First-principles data

scalar-relativistic r2SCAN predicts that a two-atom system of uncharged Y and Xe in free space (most stable electronic state found within the spin-unrestricted approach) has a net number of unpaired electrons at 1.4 Å of 3, a net number of unpaired electrons at 1.5 Å of 3, a net number of unpaired electrons at 1.6 Å of 1, a net number of unpaired electrons at 1.8 Å of 1 and a net number of unpaired electrons at 2 Å of 1.
scalar-relativistic MP2 gives a two-atom system of uncharged Ti and As in free space (most stable electronic state found within the spin-unrestricted approach) (remark: less sure, as one determinant describes the pair poorly; unlike r2SCAN's) a net number of unpaired electrons at 1.6 Å of 1.
scalar-relativistic LDA predicts that a two-atom system of uncharged C and Ag in free space (most stable electronic state found within the spin-unrestricted approach) (remark: unlike r2SCAN's) has a net number of unpaired electrons at 1 Å of 1, a net number of unpaired electrons at 1.1 Å of 1, a net number of unpaired electrons at 1.2 Å of 1, a net number of unpaired electrons at 1.3 Å of 1, a net number of unpaired electrons at 1.4 Å of 1 and a net number of unpaired electrons at 1.5 Å of 1.
scalar-relativistic MP2 predicts that an isolated pair of neutral Si and Nb atoms (lowest electronic state found, spin-unrestricted) (remark: unlike r2SCAN's) has a net number of unpaired electrons at 1.8 Å of 1 and a net number of unpaired electrons at 2 Å of 1.
scalar-relativistic Hartree-Fock gives an isolated pair of neutral Sb and Tl atoms (lowest electronic state found, spin-unrestricted) (remark: unlike r2SCAN's) a net number of unpaired electrons at 0.5 Å of 2, a net number of unpaired electrons at 0.6 Å of 6 and a net number of unpaired electrons at 2 Å of 2.
scalar-relativistic PBE0 gives a two-atom system of uncharged Al and Y in free space (most stable electronic state found within the spin-unrestricted approach) (remark: unlike r2SCAN's) a net number of unpaired electrons at 2.2 Å of 4.
scalar-relativistic PBE0 predicts that a two-atom system of uncharged He and B in free space (most stable electronic state found within the spin-unrestricted approach) (remark: unlike r2SCAN's) has a net number of unpaired electrons at 0.3 Å of 1 and a net number of unpaired electrons at 0.9 Å of 1.
scalar-relativistic Hartree-Fock gives a two-atom system of uncharged Cd and Ba in free space (most stable electronic state found within the spin-unrestricted approach) (remark: unlike r2SCAN's) a net number of unpaired electrons at 0.6 Å of 2 and a net number of unpaired electrons at 0.7 Å of 4.
scalar-relativistic r2SCAN gives an isolated pair of neutral S and Ge atoms (lowest electronic state found, spin-unrestricted) a net number of unpaired electrons at 0.2 Å of 2, a net number of unpaired electrons at 0.25 Å of 2, a net number of unpaired electrons at 0.3 Å of 0.00, a net number of unpaired electrons at 0.35 Å of 2, a net number of unpaired electrons at 0.4 Å of 2 and a net number of unpaired electrons at 0.45 Å of 2.
scalar-relativistic r2SCAN gives a two-atom system of uncharged Se and Ba in free space (most stable electronic state found within the spin-unrestricted approach) a net number of unpaired electrons at 2.4 Å of 0.00.
scalar-relativistic r2SCAN gives a two-atom system of uncharged Sr and Pt in free space (most stable electronic state found within the spin-unrestricted approach) (remark: spin-contaminated, so the true ground state's may differ) a net number of unpaired electrons at 0.45 Å of 0.00.
scalar-relativistic CCSD(T) gives a two-atom system of uncharged C and Pd in free space (most stable electronic state found within the spin-unrestricted approach) (remark: unlike r2SCAN's) a net number of unpaired electrons at 0.6 Å of 0.00.
scalar-relativistic ωB97M-V predicts that a two-atom system of uncharged Ga and I in free space (most stable electronic state found within the spin-unrestricted approach) (remark: unlike r2SCAN's) has a net number of unpaired electrons at 0.6 Å of 2.
scalar-relativistic PBE0 gives a two-atom system of uncharged Sn and Tl in free space (most stable electronic state found within the spin-unrestricted approach) (remark: unlike r2SCAN's) a net number of unpaired electrons at 0.6 Å of 3.
scalar-relativistic Hartree-Fock gives a two-atom system of uncharged H and Sc in free space (most stable electronic state found within the spin-unrestricted approach) (remark: unlike r2SCAN's) a net number of unpaired electrons at 0.3 Å of 0.00, a net number of unpaired electrons at 0.35 Å of 0.00 and a net number of unpaired electrons at 1.4 Å of 0.00.
scalar-relativistic r2SCAN gives an isolated pair of neutral In and Xe atoms (lowest electronic state found, spin-unrestricted) a net number of unpaired electrons at 1.5 Å of 1, a net number of unpaired electrons at 1.6 Å of 1, a net number of unpaired electrons at 1.8 Å of 1, a net number of unpaired electrons at 2 Å of 1, a net number of unpaired electrons at 2.2 Å of 1 and a net number of unpaired electrons at 2.4 Å of 1.